We ran DFT-LDA on Fe2Pr (#227) (remark: doubtful) and found that its magnetic moment is 0.3 μ_B/atom.